crystal & system & functional & remark & result \\
\hline
defect complex V_O + 2 H near the heterointerface of an amorphous HfO2 film on amorphous SiO2 & depth in a-HfO2 = 5.5 Å, relative to interface 1 & DFT (r2SCAN) & one site in one model; a lower structure may be missing; the passivant doesn't stay bonded at the defect; not checked against measurements & total energy gain from adding 2 free H atoms, with the Fermi level at the top of the valence band of amorphous HfO2 9.98 eV \\
N vacancy decorated with 2 H atoms in the interfacial region of Si3N4 on Si(001) & depth in a-Si3N4 = 0.3 Å, relative to interface 1 & DFT (r2SCAN) & one site in one model; the carrier is trapped on other atoms nearby; the defect moves or rebonds away from this site; not checked against measurements & binding energy vs. 2 free H atoms (bound if > 0), Fermi energy at the valence-band maximum of Si 8.11 eV \\
an O vacancy with added 2 H near the interface of Al2O3 on Al0.25Ga0.75N(0001) & 0.8 Å into the amorphous Al2O3 from interface 1, the Ga face, (0001), of Al0.25Ga0.75N against Al2O3 & hybrid DFT (HSE06) & one site in one model; not checked against measurements & E_B (positive = exothermic binding) from 2 atomic H, same charge 0 on both sides of the reaction 4.54 eV; E_bind (positive = bound) referenced to 2 H atoms in vacuum, E_F = E_C of Al0.25Ga0.75N 4.54 eV \\